tantalum tungsten molybdenum nitride (Ta₂W₂MoN₅) (P6̄m2), Zr substitutional on Ta, 1 out of 8 by DFT-r2SCAN (remark: doubtful: the cells may differ in a second way, such as a distortion that only some of them made, so their differences needn't come from the stated change) -> density of states within about 0.4 eV of the Fermi level 0.283 states/eV per atom
Sn₂PbMg₂Se₂Te₃ (Immm) by DFT-PBEsol -> volume 27.7 Å³/atom
Cu₂SiSeTe₂(100) surface (Cmc2₁), 12.2 Å thin film by DFT-HSE06 -> calculated band gap 1.41 eV
K2SrZn2SeS3 (Cm) by DFT-PBEsol -> energy of mixing from K2SrZn2S4 and K2SrZn2Se4 in the C2/m structure -3.165 meV/atom, hole mass (harmonic mean over directions) 0.847 m_e
lutetium tantalum oxide (LuTaO₄) (P2₁/c), neutral native Ta interstitial, 48-atom supercell by DD-PBE0 -> calculated widest gap near the Fermi level 2.682 eV, calculated gap between filled and empty levels 1.434 eV, net spin moment of the cell 1 μB, largest spin moment on one atom 0.213 μB
calcium aluminum oxide (CaAl₂O₄) (P2₁/m) by LMBJ -> hole mass (harmonic mean over directions) 1.377 m_e
double perovskite Sr₂YTaO₆(010) surface, 11.7 Å thin film by DFT-HSE06 -> mean distance to the nearest neighbour 2.078 Å, distance between the film's outermost nuclei 10.75 Å, shortest distance between two atoms 1.853 Å
francium zinc iodide (FrZnI₃) (Cmc2₁), (010)-oriented surface, 14.7 Å thin film by HSEsol -> calculated smallest direct gap 3.975 eV